Formula & Symmetry & System & experiment & Theory & Remark & Result \\
\hline
tetragonal ordered Ge$_{0.5}$Si$_{0.5}$C & P$\bar{4}$m2 & neutral silicon on the carbon site, vs. pure elements, 32 atoms/cell & - & DFT (PBE) & - & formation energy E$_f$ 3.00 eV \\
LiPt & - & (11-20) film, about 8 Å thick, with In for the outermost Li & - & DFT-LDA & - & work function Φ 4.32 eV \\
η-AuSn$_4$ (0 0 1) surface & Ccce & 6.7 Å thick & - & DFT (PBE) & - & E$_{surf}$ 0.42 J/m² \\
monoclinic BaCdOSe & Pm & - & - & DFT-LDA & doubtful: it includes the strain energy of another functional's geometry & ΔH$_f$ -1.61 eV atom⁻¹ \\
rutile TiO$_2$ (1 1 0) surface & P4$_2$/mnm & 9.7 Å thick & TiO2 (rutile, P42/mnm): electron affinity = 4 eV (single crystal, vacuum-reduced n-type, derived using Au work function 4.9 eV, Au Schottky barrier height) & DFT (PBE) & - & electron affinity χ 5.87 eV \\
cubic Ta$_6$NiZn & Pm$\bar{3}$ & magnesium dopant on a zinc site, 1 out of 4 & - & PET-OMAD-S (machine-learned potential) & - & substitutional energy 0.99 eV \\
NbCd3 & Pm-3m & (111) surface, 7.3 Å film & - & BLYP & - & D(E) averaged from about 0.2 eV below to about 0.2 eV above E$_F$ 1.241 states/eV per atom \\
rhombohedral PbBrI & R3m & - & - & HSE06@PBE & - & calculated bandgap 3.09 eV \\